Simulation summary

K12SiTe3F10 in R-3m by DFT-HSE06 → calculated E$_{g}$ 3.40 eV
Rb$_{2}$CaZrO$_{4}$ in No. 57 by DFT-HSE06 → calculated E$_{g}$ 5.44 eV
Lu$_{15}$UW$_{7}$SbO$_{48}$ in No. 1 by r2SCANh → calculated E$_{g}$ 2.44 eV
CsAgZrSeS$_{2}$ in No. 11 by DD-RSH-CAM with spin-orbit coupling → calculated E$_{g}$ 1.61 eV
TlAg$_{31}$O$_{16}$N$_{16}$S$_{8}$ in No. 1 by r2SCANh → calculated E$_{g}$ 1.74 eV
Y$_{2}$Bi$_{4}$O$_{8}$Te in No. 132 by HSE06 with spin-orbit coupling → calculated E$_{g}$ 0.91 eV
yttrium oxytungstate (Y$_{2}$WO$_{6}$) in No. 13 by DFT-r2SCAN → calculated E$_{g}$ 3.76 eV
Cd$_{2}$Be$_{3}$Se$_{4}$S in No. 1 by DFT-HSE06 → calculated E$_{g}$ 3.26 eV
indium (In) in No. 220 by r2SCAN+rVV10 → calculated E$_{g}$ 0.00 eV; vs measured: In (I4/mmm): band gap 0 eV (a metal, no gap)
RbLaO2 in P63/mmc by r2SCAN+rVV10 → calculated E$_{g}$ 3.95 eV
HfNiAl in No. 74 by DFT-r2SCAN → calculated E$_{g}$ 0.00 eV
Li$_{3}$Cu(C$_{6}$H$_{4}$O$_{3}$N)$_{4}$·4H$_{2}$O in No. 1 by DD-r2SCANH with spin-orbit coupling → calculated E$_{g}$ 3.59 eV
Mg$_{8}$MoSn$_{7}$Sb$_{15}$Te in No. 1 by DFT-HSE06 → calculated E$_{g}$ 0.68 eV
ScB$_{3}$C$_{3}$ in No. 189, start: r²SCAN by GW (G0W0@r2SCAN) → calculated E$_{g}$ 1.02 eV
silicon ditelluride (SiTe$_{2}$) in No. 72 by DFT-HSE06 → calculated E$_{g}$ 1.12 eV
barium hexafluoroplumbate (BaPbF$_{6}$) in No. 166 by DFT-HSE06 → calculated E$_{g}$ 5.32 eV